Calculated properties

We ran DFT (PBEsol) on Na$_4$ZrSnSe$_6$ (P1) (remark: doubtful: the cell and its end members may not have kept one structure) and found that its energy of mixing from Na2SnSe3 and Na2ZrSe3 in the P-1 structure is 4.689 meV/atom.